Simulation summary

Sc₃In₂GaN₆ (P3m1) / LDA (remark: doubtful: it includes the strain energy of another functional's geometry) / formation energy -1.1 eV per atom
NaScPb₂O₆ (R3) / MACE-MPA-0 (machine-learned potential) / formation energy -1.8 eV per atom
Cu₂InBSe₄ (I-4) / r2SCAN / formation energy -0.3 eV per atom
ordered PbSn₀.₅Ge₀.₅As₂ (I-4) / PET-MAD-S 1.6 (machine-learned potential) / formation energy 0.1 eV per atom
Ti₄Mo₃Pt (Pmmm) / HSE06 (remark: doubtful: it includes the strain energy of another functional's geometry) / formation energy -0.3 eV per atom
Ba₂GaSbO₆ (Fm-3m) / r2SCAN / formation energy -2.4 eV per atom
ZrNi₄Au (F-43m) / PET-OMat-S (machine-learned potential) / formation energy -0.4 eV per atom
HfTiBS (P6₃mc) / PBEsol / formation energy -1.2 eV per atom
ZnGa3Si4 (Imm2) / PBEsol / formation energy 0.3 eV per atom
Au₂CdGeS₃Te (Cm) / HSE06 (remark: doubtful: it includes the strain energy of another functional's geometry) / formation energy -0.2 eV per atom
BaAuSi (P-6m2) / rev-vdW-DF2 / formation energy -0.6 eV per atom
NaAuH₂ (R-3m) / r2SCAN / formation energy -0.2 eV per atom